formula; space group; case; method; result
BiIn3Te6; P2_1/m; -; r²SCAN+rVV10; formation energy -0.35 eV per atom
OsCu2Zn3; Cmmm; (311) surface plane; DFT-r2SCAN; surface energy 1.53 J/m²